Computed values

Ba2CaGa2P4 (space group C2/m), 300 K by r²SCAN+rVV10 => median speed (heat carriers along the worst direction) 1.7 km/s, median lifetime (heat carriers along the worst direction) 15 ps
ordered ZrSe1.5S1.5 (space group Pm) by r²SCAN+rVV10 and r²SCAN => mean longitudinal polar phonon 31 meV